Calculated properties

[PBEsol+D3] SnO (tin monoxide) in #31, ultrathin sheet, 4 layers: electron affinity = 3.48 eV; vs observed: SnO (P4/nmm): electron affinity 3.8 eV (printed film about 4 nm thick, UPS)